{"formula": "Ge4Se3S", "sg": "P-1", "case": "Mn on Ge's site, an ordered alloy, on the 2i site with 1 S + 2 Se neighbours at a mean 2.53 Å", "xc": "r2SCAN+rVV10", "distance from the Mn atom to its nearest neighbour, S (charge 0) [Å]": 2.43, "displacement of the Mn atom from the lattice site (charge 0) [Å]": 0.51}
{"formula": "zinc-blende CdS", "sg": "F-43m", "case": "interstitial Mn", "xc": "DD-RSH-CAM", "remark": "this charge state isn't settled", "distance from the Mn atom to its nearest neighbour, S (charge +2) [Å]": 2.46}